PBEsol gives cubic CdHe<sub>2</sub>SnF<sub>6</sub> (space group #225) an incompressibility of 73 GPa. rVV10 gives TaPt2Se4Te2 (space group C2/m) an incompressibility of 38 GPa. PBEsol predicts that RbCs2TeH (space group P4/mmm) has an incompressibility of 13 GPa. MACE-MPA-0 (machine-learned potential) gives tetragonal Ir<sub>6</sub>RuZr (space group #123) an incompressibility of 321 GPa. PBEsol predicts that TaW3 (space group P2/m) has an incompressibility of 295 GPa. PET-OMAD-S (machine-learned potential) predicts that tetragonal WVGe<sub>2</sub>Si<sub>2</sub> (space group #99) has an incompressibility of 176 GPa. PBEsol predicts that Mg3CdZn2Se6 (space group P1) has an incompressibility of 53 GPa. PET-OMat-S (machine-learned potential) gives hexagonal Al<sub>3</sub>AuZr<sub>3</sub>Si<sub>2</sub> (space group #189) an incompressibility of 124 GPa.